Calculated properties

crystal & symmetry & case & functional & remark & result \\
\hline
TiTaMo6 & P4/mmm & - & PBEsol & - & volume 16 Å³ per atom \\
CuBiSF2 & Cmcm & - & SevenNet-0 (machine-learned potential) & - & volume 19 Å³ per atom \\
Re$_{3}$HfS$_{4}$Te$_{4}$ & R3m & neutral Hf self-interstitial (Hf$_{i}$), 24-atom supercell, referenced to the pure elements & optB86b-vdW & doubtful: it includes the strain energy of another functional's geometry & defect formation energy 0.2 eV \\
Hg$_{7}$Se$_{3}$Te$_{4}$ & Cm & Ag substitutional on Hg (AgHg) (site 6 of 7), site fraction 1/21 & mBEEF & doubtful: it includes the strain energy of another functional's geometry & substitution energy 0.5 eV \\
Pb$_{5}$SnS$_{3}$Te$_{3}$ & Cm & - & r2SCAN & - & energy of formation -0.5 eV per atom \\
TiSTe & P2/m & - & r2SCAN+D3(BJ) & - & density of states within about 0.2 eV of the Fermi level 0.278 states/eV per atom \\
Pd$_{9}$WMg$_{2}$ & P4/mmm & neutral antisite Pd on the W sublattice (PdW), 48-atom supercell & r2SCAN-L & - & density of states within about 0.4 eV of the Fermi level 0.786 states/eV per atom \\
In$_{2}$Ag$_{2}$AuPd$_{2}$ & C2/m & - & MACE-MPA-0 (machine-learned potential) & - & energy of formation -0.2 eV per atom \\
L12 Fe$_{3}$Ge & - & - & LDA & - & calculated band gap 0.0 eV \\
ordered GaTe$_{0.5}$S$_{0.5}$ & P-3m1 & - & r2SCAN+D3(BJ) & - & volume 26 Å³ per atom \\
InBa$_{2}$ & Pnma & - & PBEsol & - & calculated band gap 0.0 eV \\
ZrY$_{2}$CaAs$_{4}$ & P2/m & Ba substitutional on Ca (BaCa), site fraction 1/4 & PBEsol & - & density of states within about 0.4 eV of the Fermi level 0.198 states/eV per atom \\
ordered CaS$_{0.8}$Se$_{0.2}$ & C2/m & - & r2SCAN & - & volume 24 Å³ per atom \\
CdZn$_{2}$Be$_{2}$SSe$_{4}$ & Imm2 & - & LDA & doubtful: it includes the strain energy of another functional's geometry & energy of mixing from Be2Cd3SSe4 and Be2Zn3SSe4 in the Imm2 structure 6.406 meV/atom \\
titanium monoaluminide & Pmma & (010) slab, thickness t = 5.8 Å & AM05 & - & density of states within about 0.2 eV of the Fermi level 1.415 states/eV per atom \\
Ni$_{3}$PtRu$_{3}$Ge$_{4}$ & P3m1 & - & r2SCAN & - & lattice constant a 4.011 Å; lattice constant c 10.95 Å \\
KHSe$_{3}$ & P-1 & (001) slab, thickness t = 6.3 Å & r2SCAN & - & electron affinity 3.6 eV \\
CuMgAs & P3m1 & (11-20) slab, thickness t = 8.2 Å & HSE06 & - & electron affinity 4.0 eV \\
RhRuHf$_{2}$ & P4/mmm & - & MACE-MPA-0 (machine-learned potential) & - & energy of formation -0.8 eV per atom \\
TiSiC2 & P-4m2 & neutral Si vacancy, 32-atom cell & PBEsol & doubtful: the moment doesn't fit the electron count, so bands are partly filled on this k-mesh & net spin moment of the cell 0.863 μB; largest spin moment on one atom 0.085 μB \\
In5AlN4As2 & P3m1 & - & PBEsol & - & density of states within about 0.4 eV of the Fermi level 0.188 states/eV per atom \\
potassium tetrafluorobromate(III) & I4/mcm & neutral F vacancy (VF), 24-atom supercell & r2SCAN & - & mean outward shift of the defect site's first shell of neighbours 0.002 Å; largest shift of a host atom 0.324 Å \\
magnesium boronitride & P4/mmm & (110) slab, thickness t = 4.4 Å & r2SCAN & - & surface energy 0.8 J/m² \\
RhRu$_{2}$Ti$_{3}$ & P4/mmm & - & SOGGA & - & density of states within about 0.4 eV of the Fermi level 0.706 states/eV per atom \\